Calculated properties

Q: What does BEEF-vdW on rev-vdW-DF2 geometries give for an ordered monolayer of the sulfonic acid C8H18O3S (R-SO3H → RSO3* + H*, R = octyl, H* on a surface anion) on clean rutile GeO2 (110) surface (remark: not checked against measurements; sensitive to the slab's thickness; a small difference, which magnifies errors; at one density or more, not every molecule is bonded to the surface)?
A: The energy change per molecule added on taking the packing density from 3.74 to 4.20 per nm² (negative if energy is released) is 0.1 eV.

Q: What does binary-encounter-Bethe (BEB) theory on G0W0 levels//ωB97X-D3(BJ) give for gaseous Rh(allyl)3 (name: tris(allyl)rhodium) (remark: not checked against measurements)?
A: The Maxwellian electron-impact ionization rate coefficient at Te = 2 eV is 1.8e-15 m³/s, the Maxwellian electron-impact ionization rate coefficient at Te = 3 eV is 1.1e-14 m³/s, the Maxwellian electron-impact ionization rate coefficient at Te = 5 eV is 5.7e-14 m³/s and the Maxwellian electron-impact ionization rate coefficient at Te = 10 eV is 2.6e-13 m³/s.